Task: estimate the PBEsol+D3 result for Ga10AlSbP12 in P1 (remark: doubtful: it includes the strain energy of another functional's geometry).
Answer: energy of mixing from Ga5AlP6 and Ga5SbP6 in the Cm structure 13.75 meV/atom